DD-PBE0 on HSE06 geometries predicts that a substitutional chromium impurity at the silicon site in 4H-CSi (4H polytype, charge -2, spin 2, on the quasi-cubic site of Si, about C3v symmetry, nucleus: C with 4 Si at 1.86 to 1.90 Å, 4.78 Å from the atom with the most spin, mean of 6 alike) has an A_iso(¹³C) of 3.98 MHz, a ¹³C anisotropic hyperfine parameter b (A∥ = a + 2b) of 0.38 MHz and a spin-up minus spin-down electron count in the atom's Voronoi cell of 0.011 electrons.